Computed values

Calculations on the reaction CH3OH* → CH3O* + H* on Ru(0001) precovered with 1.3 hfac per nm² (1.59 nm² cell, hfac: hexafluoroacetylacetonate) with optB88-vdW//rev-vdW-DF2 (remark: the same calculation in rev-vdW-DF2 missed its lab check on clean surfaces' barriers; the barrier may be too high, as the path starts above the reactants' lowest state; any barrier to entering the layer is left out) yield an energy of the transition state relative to the gas-phase reactant of -0.07 eV.
Calculations on MoO2F2(a) → MoOF2(a) + O(a) on the Mo(110) surface with a preadsorbed aluminum density of 14.3 atoms/nm² (1.12 nm² surface supercell) with r²SCAN+rVV10//rev-vdW-DF2 (remark: the same calculation in rev-vdW-DF2 missed its lab check on clean surfaces' barriers) yield an energy of the transition state relative to the gas-phase reactant of -3.37 eV.
Calculations on the reaction Rh(cod)(Cp)* → Rh(cod)* + (Cp)* on Rh(211) precovered with 7.9 O per nm² (1.78 nm² cell, cod: 1,5-cyclooctadiene) with rev-vdW-DF2 (remark: this method missed its lab check on clean surfaces' barriers; the layer rearranges into a higher form than its reference, and a lower one may exist; the top lies below the separated reactants or products) yield an energy of the transition state relative to the gas-phase reactant of -1.09 eV and an energy of the transition state less that on the clean surface, both relative to the gas of 1.84 eV.
With RPBE//rev-vdW-DF2, we obtain for the reaction CH3CH2OH* → CH3CH2O* + H* on Ir(111) precovered with 2.9 CH2CHCH2 per nm² (1.03 nm² cell) (remark: any barrier to entering the layer is left out) an energy of the transition state relative to the gas-phase reactant of 1.54 eV.